First-principles data

KI, thin film exposing the (001) face, t ≈ 10 Å, outermost K atoms replaced with Rb | PBE+D3(BJ) | calculated bandgap 3.99 eV
Cd2ZnS2Se in Imm2, (100) surface, 8.1 Å film | HSE06@PBE | IP 6.60 eV
Ni₄CoSi₁₀ in Immm, Cu_Ni (site 1 of 2), 25% Cu doping | DFT-PBE | density of states within about 0.4 eV of the Fermi energy 0.285 states/eV per atom
Mo₂W₂S₅Se₃ in P3m1, Sb_W (site 1 of 2), sublattice concentration 1/6 | r²SCAN+rVV10 (remark: doubtful) | total magnetic moment per cell 0.110 Bohr magnetons | highest spin moment of any atom 0.046 Bohr magnetons
WNbS₄ in P6̄m2, neutral V_S (next to 3 Nb), 24-atom simulation cell | PBE+D3(BJ) | density of states within about 0.4 eV of the Fermi energy 0.282 states/eV per atom
CdAg₂ (110) surface in Immm, film 9.8 angstroms in thickness | optB88-vdW | density of states within about 0.2 eV of the Fermi energy 0.343 states/eV per atom
AlCrMo in I4mm, neutral Cᵢ, pure-element reservoirs, 27-atom supercell | RPBE (remark: doubtful: it includes the strain energy of another functional's geometry) | E_f 0.21 eV
PtRb₂S₂ in Immm, neutral V_Pt, 35-atom simulation cell | DFT-PBE | average outward relaxation of the first-neighbor shell around the defect 0.325 Å | maximum host-atom displacement 0.378 Å